DFT results

According to rev-vdW-DF2, cyclo[CCCH2CHCCCH2CH] adsorbed on Ir(111) has a net Bader charge of the adsorbate of -0.63 e, a work function change upon adsorption at one adsorbate per 1.03 nm² of -1.15 eV and an upper end of the adsorbate's harmonic vibrational spectrum of 2996 1/cm.

At the PBEsol ΔSCF on r²SCAN geometries level, the silver interstitial in β-Si3N4 (charge -1, atom: Si with 4 N at 1.78 to 1.83 Å, 2.5 Å from the defect) (remark: such values missed their lab check; the frozen core may make Si's shifts 10 to 20% too large) shows a Si 2p BE shift vs. pristine crystal of -1.02 eV.

At the r²SCAN level, polar orthorhombic (Pca21) ZrO2 with Cr on 6.25% of the cation sites and compensating vacancies on 1.56% of the O sites (stress-free, one quasi-random Zr30Cr2O63 cell, uniform polarization reversal with oxygen crossing the cation planes, through Pbcm) (remark: not checked against measurements) shows a polarisation switching barrier of 181.2 meV per formula unit, an energy of the switched state relative to the initial state, with the dopant sites unchanged of 30.2 meV per formula unit and a spontaneous polarisation along c, taken as half the switched charge of 74.7 μC cm⁻².

According to r²SCAN, gallium on the hafnium site near the interface of a-HfO2 on a-InGaZn4O7 (3.8 Å into the amorphous HfO2 from interface 1, at a site bonded to 7 O, Fermi level at the VBM of amorphous InGaZn4O7, against α-Ga and hcp Hf) (remark: one site in one model; includes a wider rearrangement of the stack; not converged with the cell's size; not checked against measurements) has a formation energy (q = 0) of 7.31 eV.

According to RPBE//rev-vdW-DF2, CH3O(ads) on tetragonal WSi2(112), Si termination (1.24 nm² cell) (remark: not checked against measurements; the surface itself rearranges; at best metastable in rev-vdW-DF2; may be far too high, as forms that rebuild the surface were set aside) has a ΔE_f per adsorbate at θ = 12.9 nm⁻² (ref. CH4(g), H2O(g), H2(g)) of 1.91 eV.

At the r²SCAN level, the chlorine interstitial in rhombohedral perovskite LaAlO3 (in the lowest form on its migration path) (remark: rough, as the host's stress is far from linear; a rival form or path lies close; depends on the cell's size; not checked against measurements) shows a P_min (q = +1, E_F at VBM), lowest principal value of the elastic dipole tensor P_ij (P > 0 for expansion) of 21.7 eV, an elastic dipole P_mid (intermediate eigenvalue, positive for outward expansion of the crystal), charge +1, E_F = VBM of 31.4 eV and a largest principal value of the elastic dipole tensor in charge state +1 with the Fermi level at the VBM (positive for lattice expansion) of 49.2 eV.

At the r²SCAN + harmonic transition-state theory on rescaled RPBE geometries and vibrations level, O migration by the interstitial mechanism in Co (P63/mmc) (ferromagnetic, in the slowest direction, nearly isotropic) (remark: the same calculation in RPBE missed its lab check on diffusivities; this functional tends to overestimate metals' moments) shows a common logarithm of the diffusion constant in m² s⁻¹ at 100 °C of -19.1, a common logarithm of the diffusion constant in m² s⁻¹ at 400 °C of -13.6, a common logarithm of the diffusion constant in m² s⁻¹ at 800 °C of -11.1, an activation energy for diffusion from the Arrhenius slope at 400 °C of 0.91 eV and a common logarithm of the diffusion frequency factor D₀ in m²/s at 400 °C of -6.8.

According to rev-vdW-DF2, the reaction Sc(CH3CH(CH2)CH3)Br2* → Sc(CH3C(CH2)CH3)Br2* + H* on Al/Sc-terminated Al3Sc(111) (remark: this method missed its lab check; the barrier may be too low, as DFT didn't follow the whole path) has a forward barrier E_a,fwd, referenced to the adsorbed reactant of 0.56 eV.

According to rev-vdW-DF2, AlCl2 on Al/Ni-terminated NiAl(110) (remark: this method missed its lab check) has a formation energy relative to Al(s), HCl(g) and H2(g) of -3.40 eV.

At the GGA-PBEsol level, the asymmetric Σ3 [1-10] tilt boundary in NaCl-type TiC with (11-1) of one grain facing (-1-15) of the other (remark: not checked against measurements) shows a grain boundary formation energy of 2.214 J/m².

According to optB88-vdW//rev-vdW-DF2, Pt2B (P63/mmc) (remark: not checked against measurements) has a harmonic ΔG of formation at 200 °C of -0.183 eV per atom, a harmonic ΔG of formation at 300 °C of -0.189 eV per atom and a harmonic ΔG of formation at 400 °C of -0.194 eV per atom.

According to r²SCAN with HSE06 band edges, interstitial Ru in wurtzite InN (P63mc) (remark: an unsure finite-size correction; a lower state may be missing; less sure for a partly filled d or f shell; a charge may not be stable; this method missed its lab check) has a (4+/3+) thermodynamic transition level above the valence band edge of 0.04 eV and a (4+/3+) thermodynamic transition level below the conduction band edge of 0.64 eV.